Calculated properties

Q: What does rev-vdW-DF2 give for the reaction Ni(iPr-amd)* → Ni(CH3CH(CH3)NC(CH3)NC(CH3)CH3)* + H* on Al-terminated Ni2Al3(10-11) (iPr-amd: N,N'-diisopropylacetamidinate) (remark: this method puts whole depositions too far uphill)?
A: The reaction energy at infinite separation of the adsorbed species is -0.16 eV.